DFT results

We ran DFT-r2SCAN on a (112̄6) slab of Sc₃MgCo₈ [R3m, #160] and found that its E_surf is 2.05 J/m2.

We ran DFT-r2SCAN on the (110) surface of CaRh5P3 [Cmcm] and found that its E_surf is 1.50 J/m2.

We ran DFT-r2SCAN on a (001) slab of CaCoSi₂ [P2₁/m, #11] (non-spin-polarized) and found that its E_surf is 1.19 J/m2.

When a (110) slab of MgAl₂GeN₄ [I4̄2m, #121] is calculated with DFT-r2SCAN, the E_surf is 2.22 J/m2.

When a (0001) slab of V₂ZnC MAX phase is calculated with DFT-r2SCAN, the E_surf is 1.94 J/m2.

We ran DFT-r2SCAN on a (101̄) slab of TiTa₅C₆ [C2/m, #12] and found that its E_surf is 1.78 J/m2.

When a (116) slab of ErCo₂B₂ [I4/mmm, #139] (non-spin-polarized) is calculated with DFT-r2SCAN, the E_surf is 2.35 J/m2.

We ran DFT-r2SCAN on a (101̄2) slab of Sr₃CrN₃ [P6₃/m, #176] (non-spin-polarized) and found that its E_surf is 0.80 J/m2.

We ran DFT-r2SCAN on a (001) slab of MgZr₃Zn₄ [I4/mmm, #139] and found that its E_surf is 1.59 J/m2.

We ran r²SCAN+rVV10 on the (10-2) surface of Sc2(SeO3)2(SeO4) [P21/c] and found that its E_surf is 0.56 J/m2.

We ran DFT-PBEsol on a (310) slab of Y₁₂Ni₆Pb [Im3̄, #204] (non-spin-polarized) and found that its E_surf is 1.28 J/m2.

We ran DFT-r2SCAN on a (110) slab of NaLiV₂O₆ [C2/c, #15] and found that its E_surf is 0.36 J/m2.

When a (101̄2) slab of Ta₄Fe₃ [P6/mmm, #191] is calculated with DFT-r2SCAN, the E_surf is 2.82 J/m2.

We ran DFT-r2SCAN on the (01-13) surface of Y3ZnIn2 [P-3m1] and found that its E_surf is 1.07 J/m2.

When a (101) slab of TbAgGa₂ [Pnma, #62] is calculated with DFT-r2SCAN, the E_surf is 1.23 J/m2.

When a (0001) slab of RbTbO₂ [R3̄m, #166] is calculated with r²SCAN+rVV10, the E_surf is 0.77 J/m2.